Simulation summary

DFT (r2SCAN) predicts that Re at the Mo position in MoSi₆W₂ in #21 (1 in 4) has a substitution energy E_sub of 1.3 eV.

DFT-PBEsol gives B at the C position in CLi in #71 (1 in 16) a substitution energy E_sub of 2.5 eV.

MACE-MPA-0 (machine-learned potential) predicts that Cd substituting for Ga in In2GaAlN4 in I-4 (1 in 4) has a substitution energy E_sub of 2.8 eV.

PET-OMAD-S+D3(BJ) (machine-learned potential) predicts that I at the S position (next to 3 Hf) in HfS₂Se₂Sn in #156 (1 in 8) has a substitution energy E_sub of 0.5 eV.

SevenNet-0 (machine-learned potential) gives N at the O position in rutile iridium(IV) oxide (1 in 16) a substitution energy E_sub of 3.0 eV.

RPBE gives Ga at the Si position in C₂NbSi in #186 (1 in 8) (remark: doubtful: it includes the strain energy of another functional's geometry) a substitution energy E_sub of 0.7 eV.

DFT-PBE predicts that As substituting for Se in marcasite-type FeSe2 in Pnnm (1 in 16) has a substitution energy E_sub of 0.4 eV.

DFT (r2SCAN) gives Sc at the In position (site 3 of 3) in Al₂GaIn₃N₆ in #156 (1 in 9) a substitution energy E_sub of -3.7 eV.

vdW-DF-cx predicts that As at the Si position (site 2 of 2) in Ge₃Si in #156 (1 in 8) (remark: doubtful: it includes the strain energy of another functional's geometry) has a substitution energy E_sub of 0.3 eV.

SevenNet-0 (machine-learned potential) predicts that Br at the Se position in HgMg₂S₂Se in #156 (1 in 4) has a substitution energy E_sub of -0.6 eV.

DFT (r2SCAN) gives Pb at the Bi position in Bi₂Cs in #227 (1 in 16) (remark: doubtful: it includes the strain energy of another functional's geometry) a substitution energy E_sub of 0.0 eV.

DFT (r2SCAN) gives Sb at the Sn position (site 1 of 4) in Si₅Sn₂ in #160 (1 in 12) a substitution energy E_sub of 0.7 eV.

DFT (r2SCAN) predicts that N at the S position in OPaS in #216 (1 in 8) has a substitution energy E_sub of -3.2 eV.

PET-OMat-S (machine-learned potential) gives P at the Ge position (site 9 of 15) in Ge₁₅Sn in #8 (1 in 30) a substitution energy E_sub of 0.2 eV.

DFT (LDA) predicts that Si at the Ge position in magnesium germanium nitride (MgGeN₂) in #156 (1 in 9) (remark: doubtful: it includes the strain energy of another functional's geometry) has a substitution energy E_sub of -2.0 eV.

DFT (LDA) predicts that Fe at the Ga position in GaInTe₂ in #187 (1 in 8) (remark: doubtful: it includes the strain energy of another functional's geometry) has a substitution energy E_sub of 1.9 eV.